compound  theory  remark  static dielectric constant
amorphous Ge34As20Se46  r2SCAN  a learned potential made the glass  13.545
Al-doped TiO₂ glass (21 cation % Al)  r2SCAN  a learned potential made the glass  24.958
Hf₂₅.₅Y₁₃.₁O₄₃N₁₈.₄ glass  r2SCAN  a learned potential made the glass  21.202
Ca-Si-O glass (cation ratio Ca:Si = 50:50)  r2SCAN  a learned potential made the glass  8.794
Nb-Ge-Ti-La-O glass (cation ratio Nb:Ge:Ti:La = 51:17:17:15)  r2SCAN  a learned potential made the glass  20.375
germanium-selenium-sulfur glass (27 at.% Ge, 14 at.% Se and 59 at.% S)  r2SCAN  a learned potential made the glass  6.553
amorphous Zr60La40 oxide  r2SCAN  a learned potential made the glass  24.810
B-Ca-Al-Si-O glass (cation ratio B:Ca:Al:Si = 46:23:19:12)  r2SCAN  a learned potential made the glass  6.444
IGZO glass (In:Ga:Zn = 40:32:28)  r2SCAN  a learned potential made the glass  14.091
SiN₀.₇₈₆ glass (ρ = 2.608 g/cm³)  r2SCAN  a learned potential made the glass  10.805
Zn-Ga-W-O glass (cation ratio Zn:Ga:W = 52:29:19)  r2SCAN  a learned potential made the glass  12.855
Zn-In-Si-O glass (cation ratio Zn:In:Si = 56:24:20)  r2SCAN  a learned potential made the glass  12.543
germanium-arsenic-selenium glass (24 at.% Ge, 39 at.% As and 37 at.% Se)  r2SCAN  a learned potential made the glass  12.878
amorphous Y64Zr36 oxide  r2SCAN  a learned potential made the glass  21.698
Mg-doped SiO₂ glass (16 cation % Mg)  r2SCAN  a learned potential made the glass  4.542
germanium-tellurium-sulfur glass (20 at.% Ge, 12 at.% Te and 68 at.% S)  r2SCAN  a learned potential made the glass  7.366
germanium-tellurium-selenium glass (32 at.% Ge, 40 at.% Te and 28 at.% Se)  r2SCAN  a learned potential made the glass  18.517
germanium-arsenic-tellurium-selenium glass (29 at.% Ge, 26 at.% As, 15 at.% Te and 30 at.% Se)  r2SCAN  a learned potential made the glass  15.523
Si-Mg-Ti-B-O glass (cation ratio Si:Mg:Ti:B = 60:21:12:7)  r2SCAN  a learned potential made the glass  6.092
Si₂₉.₈Ca₆.₁O₆₀.₉N₃.₂ glass  r2SCAN  a learned potential made the glass  5.516
Hf₂₆.₇Al₁₀Zr₃.₂O₃₁.₃N₂₈.₉ glass  r2SCAN  a learned potential made the glass  21.908
amorphous Ge12Sb11Te50Se27  r2SCAN  a learned potential made the glass  23.789
Si₂₅.₄Al₈.₅Y₄B₂.₄O₃₂.₂N₂₇.₄ glass  r2SCAN  a learned potential made the glass  7.512
(Zr₀.₆₅Ti₀.₃₅)O₂ glass  r2SCAN  a learned potential made the glass  25.332
Si₃₅.₁Ca₈.₂O₁₃N₄₃.₆ glass  r2SCAN  a learned potential made the glass  9.667
germanium-arsenic-tellurium-selenium glass (31 at.% Ge, 13 at.% As, 44 at.% Te and 12 at.% Se)  r2SCAN  a learned potential made the glass  20.901
germanium-silicon-antimony-selenium glass (13 at.% Ge, 20 at.% Si, 25 at.% Sb and 42 at.% Se)  r2SCAN  a learned potential made the glass  14.696
La-doped SiO₂ glass (13 cation % La)  r2SCAN  a learned potential made the glass  5.852
amorphous Sn52Ga40Zn8 oxide  r2SCAN  a learned potential made the glass  13.894
germanium-tellurium-selenium glass (15 at.% Ge, 17 at.% Te and 68 at.% Se)  r2SCAN  a learned potential made the glass  11.581
germanium-tellurium-sulfur glass (34 at.% Ge, 50 at.% Te and 16 at.% S)  r2SCAN  a learned potential made the glass  21.966
Al-Si-Y-O glass (cation ratio Al:Si:Y = 74:18:8)  r2SCAN  a learned potential made the glass  8.443